Nb4VRh5 (P4/mmm), +1.5% biaxial strain in the (001) plane by PET-OMat-S (machine-learned potential) => energy relative to the unstrained cell 5.298 meV/atom, mean in-plane stress, positive in tension 3.651 GPa
NaInO2 (R-3m), -2.4% uniaxial strain along [1-100], other dimensions held by PBEsol+D3 => energy relative to the unstrained cell 5.201 meV/atom, uniaxial stress, positive in tension -5.726 GPa
Sr4Sn3O10 (I4/mmm), +1.6% biaxial strain in the (100) plane by rigid-ion Morse (force field) => energy relative to the unstrained cell 5.924 meV/atom, mean in-plane stress, positive in tension 4.061 GPa
InGa2Al2P5 (I-4m2), -4.5% biaxial strain in the (001) plane, other dimensions held by GFN1-xTB (tight binding) => energy relative to the unstrained cell 50.90 meV/atom, mean in-plane stress, positive in tension -8.866 GPa
beta-PbO2 (P42/mnm), +3% biaxial strain in the (001) plane by CHGNet 0.3.0 (machine-learned potential) => energy relative to the unstrained cell 8.176 meV/atom, mean in-plane stress, positive in tension 2.604 GPa
O3-NaCoO2 (R-3m), -1% uniaxial strain along [1-100] by PET-OMat-S (machine-learned potential) => energy relative to the unstrained cell 0.808 meV/atom, uniaxial stress, positive in tension -2.692 GPa
AuBe5-type UNi5, +3% biaxial strain in the (001) plane by r²SCAN => energy relative to the unstrained cell 17.85 meV/atom, mean in-plane stress, positive in tension 7.317 GPa
KNaTa2O6 (Amm2), +4.5% biaxial strain in the (001) plane, other dimensions held by GGA-PBEsol => energy relative to the unstrained cell 64.50 meV/atom, mean in-plane stress, positive in tension 16.42 GPa
4H-Ag (P6_3/mmc), -2% uniaxial strain along [11-20] by MEAM (force field) => energy relative to the unstrained cell 2.312 meV/atom, uniaxial stress, positive in tension -2.316 GPa
Mn3P (I-4), -0.8% uniaxial strain along [001] by SevenNet-l3i5 (machine-learned potential) => energy relative to the unstrained cell 0.256 meV/atom, uniaxial stress, positive in tension -0.894 GPa
SrCF (C2/m), -4.5% biaxial strain in the (001) plane, other dimensions held by GGA-PBEsol => energy relative to the unstrained cell 35.19 meV/atom, mean in-plane stress, positive in tension -7.669 GPa
Nb2GaC MAX phase (P6_3/mmc), +0.5% uniaxial strain along [0001] by PET-OMAD-S (machine-learned potential) => energy relative to the unstrained cell 0.192 meV/atom, uniaxial stress, positive in tension 0.907 GPa
CdHgZn2Te4 (Cm), +1% biaxial strain in the (001) plane, other dimensions held by GGA-PBEsol => energy relative to the unstrained cell 1.400 meV/atom, mean in-plane stress, positive in tension 0.979 GPa
MnGa2Al6 (P-62m), +2% uniaxial strain along [0001], other dimensions held by mBEEF => energy relative to the unstrained cell 2.802 meV/atom, uniaxial stress, positive in tension 1.958 GPa
Cu2CdGeSe2Te2 (C2), -2.4% biaxial strain in the (010) plane, other dimensions held by r²SCAN => energy relative to the unstrained cell 12.46 meV/atom, mean in-plane stress, positive in tension -3.277 GPa
Fe5RhPt2 (I4/mmm), -1% biaxial strain in the (001) plane by MACE-MPA-0 (machine-learned potential) => energy relative to the unstrained cell 1.029 meV/atom, mean in-plane stress, positive in tension -1.213 GPa